DFT results

Within LDA, SiSn (P63mc) (-0.5% biaxial strain in the (0001) plane) is found to have a lowest optical phonon frequency at Γ (imaginary shown as negative) of 37.26 cm⁻¹.
Within r²SCAN+D3(BJ)-ATM, ordered MgScMo0.5W0.5O4 (#12) (remark: not the ground state) is found to have a mean atomic volume of 11.6 A^3/atom.
Within HSE, MnPtBr6 (manganese platinum bromide) (#148) is found to have a mean atomic volume of 26.9 A^3/atom.
Within BEEF-vdW, ordered Ga0.75Al0.25P (#115) (ε_biax = -0.75% in the (001) plane) is found to have an energy relative to the unstrained structure of 1.057 meV per atom and an average in-plane stress (tensile positive) of -1.011 GPa.